DFT results

At the transition-state theory on HSE06-D3(BJ)//r2SCAN+rVV10 level, the etch step H2O2(g) → H2O (near the surface, with no covalent bond to it) + O (on the site's own Si and its neighbour H), with the surface's Si-H (the named bond) parted (the first reaction of H2O2 near the Si-H end group's bond of (*Si)(*SiH)2SiH) on Si(110):H (1 H per top Si) (1.25 nm² cell) (remark: r2SCAN+rVV10 missed its lab check on barriers; another bond may react more easily) shows a log base 10 of the number of barrier crossings per second per open site from the gas at 25 °C and 1 Torr of -13.4, a log base 10 of the number of barrier crossings per second per open site from the gas at 250 °C and 1 Torr of -6.3, a log base 10 of the number of barrier crossings per second per open site from the gas at 600 °C and 1 Torr of -2.2, a log10(k/s⁻¹) for barrier crossing from the adsorbed state at 25 °C of -6.9 and a log10(k/s⁻¹) for barrier crossing from the adsorbed state at 250 °C of 1.1.